First-principles data

ordered In0.8Ga0.2P0.2As0.8 (space group Imm2), -1.6% axial strain in the [010] direction by PBEsol => lowest optical phonon at the zone centre (negative if imaginary) 41.81 cm⁻¹
ordered Ga0.5Al2.5N2P (space group P3m1) by PBEsol (remark: without LO-TO splitting) => highest zone-center phonon frequency 709 cm⁻¹
InGaSc4N6 (space group Cm) by r2SCAN => hole mass (harmonic mean over directions) 0.552 m_e
lithium sulfide (Li2S) (space group Pnma), -1% biaxial strain parallel to (100) by PBEsol => energy relative to the unstrained cell 0.952 meV/atom, mean in-plane stress, positive in tension -1.108 GPa
SnHgBe2Te4 (space group P3m1) by r2SCAN => density 5.887 g/cm³, mean distance to the nearest neighbour 2.631 Å, lattice constant a 4.143 Å, lattice constant c 16.09 Å, mean distance from the Sn site to its 4 nearest neighbours 3.125 Å
VO2At (space group Cmcm), same cell size and shape as TaO2At by HSE06+D3(BJ) => computed band gap 0.00 eV
LiZnSn (space group F-43m) by PET-OMAD-S (machine-learned potential) => longitudinal speed of sound in a polycrystal 3.196 km/s, transverse speed of sound in a polycrystal 1.467 km/s, elastic Debye temperature 185.8 K
ordered Ba0.5Sr2.5NiO4 (space group C2) by r2SCAN+rVV10 => largest spin moment on one atom 1.371 μB, energy of mixing from Ba3NiO4 and Sr3NiO4 in the R-3c structure 11.75 meV/atom